{"compound": "Ru2CoPtAl4", "space_group": "P4/mmm", "system": "(110) surface, 10.5 Å film", "method": "BLYP", "DOS within ~0.2 eV of EF [states/eV per atom]": 0.550}
{"compound": "face-centered cubic Au(311) surface", "system": "slab thickness = 11.1 Å", "method": "PBEsol", "DOS within ~0.2 eV of EF [states/eV per atom]": 0.322}
{"compound": "Au1 Hf2", "system": "(110) surface slab, thickness of about 9 Å, with substitution of the outermost Au by Cd", "method": "PBEsol", "DOS within ~0.2 eV of EF [states/eV per atom]": 1.258}
{"compound": "Nb1 Ti1(100) surface", "space_group": "Cmmm", "system": "slab thickness = 4.8 Å", "method": "PBEsol", "DOS within ~0.2 eV of EF [states/eV per atom]": 1.488}
{"compound": "Mo1 S1 Te7 W3", "space_group": "Pm", "system": "ultrathin sheet, layer count 2", "method": "PBEsol", "DOS within ~0.2 eV of EF [states/eV per atom]": 0.261}
{"compound": "HfZrTi4N6", "space_group": "C2/m", "system": "(100) surface, 9.2 Å film", "method": "PBEsol", "DOS within ~0.2 eV of EF [states/eV per atom]": 0.348}
{"compound": "Au1 Ni1 Sb2(11-20) surface", "space_group": "P-3m1", "system": "slab thickness = 6.3 Å", "method": "PBE", "remark": "doubtful", "DOS within ~0.2 eV of EF [states/eV per atom]": 0.626}
{"compound": "Fe2 Pd1 Pt1(110) surface", "space_group": "Pmmm", "system": "slab thickness = 6.5 Å", "method": "PBE", "DOS within ~0.2 eV of EF [states/eV per atom]": 0.864, "spin polarization ratio near the Fermi energy [%]": -66.11, "highest spin moment of any atom [Bohr magnetons]": 3.024}
{"compound": "Ag1 Sc1", "system": "(110) surface slab, ca. 12 Å thick", "method": "PBE", "DOS within ~0.2 eV of EF [states/eV per atom]": 1.017}
{"compound": "Ga1 In2 Te3", "space_group": "Immm", "method": "LDA", "DOS within ~0.2 eV of EF [states/eV per atom]": 0.412, "modulus of rigidity (Hill average) [GPa]": 21.48, "Young's modulus E in the Hill approximation [GPa]": 56.77, "isotropic Poisson ratio (VRH)": 0.322, "polycrystalline longitudinal elastic wave velocity vl [km/s]": 3.435, "polycrystalline shear wave velocity [km/s]": 1.761}
{"compound": "Mo", "space_group": "Im-3m", "system": "(111) surface, 5.4 Å film", "method": "r2SCAN", "DOS within ~0.2 eV of EF [states/eV per atom]": 1.134}
{"compound": "Mo1 N2 Ta1", "space_group": "P-3m1", "method": "LDA", "DOS within ~0.2 eV of EF [states/eV per atom]": 0.384, "mean Fermi speed [10⁵ m/s]": 6.290}
{"compound": "Fe3Pd", "space_group": "Cmmm", "system": "(010) surface, 8.4 Å film", "method": "WC", "DOS within ~0.2 eV of EF [states/eV per atom]": 0.788, "spin polarization ratio near the Fermi energy [%]": -57.39, "highest spin moment of any atom [Bohr magnetons]": 2.957}
{"compound": "Al1 Co1 Nb1 Ru1(110) surface", "space_group": "P4mm", "system": "slab thickness = 8.7 Å", "method": "r2SCAN", "remark": "doubtful", "DOS within ~0.2 eV of EF [states/eV per atom]": 0.457}
{"compound": "Ag(111) surface", "space_group": "Fm-3m", "system": "slab thickness = 7.2 Å", "method": "LDA", "remark": "doubtful", "DOS within ~0.2 eV of EF [states/eV per atom]": 0.313}
{"compound": "rock-salt TiN(001) surface", "system": "slab thickness = 8.4 Å", "method": "LDA", "DOS within ~0.2 eV of EF [states/eV per atom]": 0.500}
{"compound": "PdSb2", "space_group": "Pa-3", "system": "(001) surface, 9.7 Å film", "method": "rev-vdW-DF2", "DOS within ~0.2 eV of EF [states/eV per atom]": 0.429}
{"compound": "Au2Al", "system": "(110) film, about 9 Å thick, with Zn for the outermost Al", "method": "PBEsol", "remark": "doubtful", "DOS within ~0.2 eV of EF [states/eV per atom]": 0.303}
{"compound": "NbMoS3Se", "space_group": "Cm", "system": "sheet, 2 layers", "method": "PBE+D3(BJ)", "DOS within ~0.2 eV of EF [states/eV per atom]": 0.482}
{"compound": "B20 MnSi(001) surface", "system": "slab thickness = 8.9 Å", "method": "PBE", "DOS within ~0.2 eV of EF [states/eV per atom]": 0.538, "spin polarization ratio near the Fermi energy [%]": -41.75, "highest spin moment of any atom [Bohr magnetons]": 2.720}
{"compound": "Fe1 Mn1 Ni1", "space_group": "P3m1", "method": "PBE", "DOS within ~0.2 eV of EF [states/eV per atom]": 1.268, "mean Fermi speed [10⁵ m/s]": 2.817}
{"compound": "C4 Hf2 Mo1 Ti1(010) surface", "space_group": "C2/m", "system": "slab thickness = 7.9 Å", "method": "r2SCAN", "DOS within ~0.2 eV of EF [states/eV per atom]": 0.311}
{"compound": "In1 Pd1 Sn1", "space_group": "P3m1", "method": "PBE", "DOS within ~0.2 eV of EF [states/eV per atom]": 0.375, "mean Fermi speed [10⁵ m/s]": 8.408}
{"compound": "Ag2 Ga1 Li1(110) surface", "space_group": "Fm-3m", "system": "slab thickness = 6.6 Å", "method": "PBEsol", "remark": "doubtful", "DOS within ~0.2 eV of EF [states/eV per atom]": 0.380}